Computed values

At the r2SCAN+rVV10 level, B1 Cl2 I3 Nd4 (space group C2/m, No. 12) shows a DOS(EF) (with SOC) of 0.39 per eV per atom.
At the r2SCAN level, Bi3 Ga3 Y10 (space group P-62m, No. 189) shows a DOS(EF) (with SOC) of 0.47 per eV per atom.
At the r2SCAN+rVV10 level, HgTlPbAs (space group P3m1) shows a DOS(EF) (with SOC) of 0.36 per eV per atom.
At the r2SCAN level, B8 Ta3 V1 (space group P6/mmm, No. 191) shows a DOS(EF) (with SOC) of 0.34 per eV per atom and a cohesive energy with SOC of 7.09 eV atom⁻¹.